| Formula | Symmetry | Functional | Electron band mass [m₀] |
|---|---|---|---|
| MgZn3S4 | Pm | DFT (r2SCAN) | 0.22 |
| C16H15 | P-1 | r²SCAN+rVV10 | 2.40 |
| Pr4SmN5 | I4 | DFT (r2SCAN) | 0.12 |
| BaAg2CuF6 | P21/c | DFT (r2SCAN) | 10.00 |
| Cs3(BF4)F2 | Cmc21 | DFT (r2SCAN) | 0.57 |
| RbUI6 | C2/m | r²SCAN+rVV10 | 4.30 |
| Cs4HCl2F | P2/m | r²SCAN+rVV10 | 0.72 |
| Zn2P2O7 | C2 | DFT (r2SCAN) | 0.54 |
| Li4CaB10O16(OH)4 | Pnc2 | DFT (r2SCAN) | 0.82 |
| C18H28F6O6Zn | P-1 | r²SCAN+rVV10 | 30.00 |
| C17H21N | P-1 | r²SCAN+rVV10 | 9.00 |
| Ta2CoRhSn2 | Pm | DFT (r2SCAN) | 1.50 |
| FrAtBr2 | R-3m | r²SCAN+rVV10 | 0.71 |
| BaInF5 | C2/c | DFT (r2SCAN) | 0.65 |
| Sr3CaMn3TiO12 | Pma2 | r²SCAN+U | 0.45 |
| Rb2CdCl2F2 | I4/mmm | r²SCAN+rVV10 | 0.49 |
| Rb3K5H8 | R-3m | DFT (r2SCAN) | 0.55 |
| SrAlTaO5 | C2/c | DFT (r2SCAN) | 1.40 |
| PrSbO4 | P21/c | DFT (r2SCAN) | 0.58 |
| AgHg2I | R3m | r²SCAN+rVV10 | 0.67 |
| LaYO2(CN2) | P3m1 | DFT (r2SCAN) | 1.70 |
| Cs3Pb2I3Br4 | Immm | r²SCAN+rVV10 | 0.23 |
| ZnGeAsP | Cc | DFT (r2SCAN) | 0.23 |
| CaCuPuSe3 | Cmcm | DFT (r2SCAN) | 9.80 |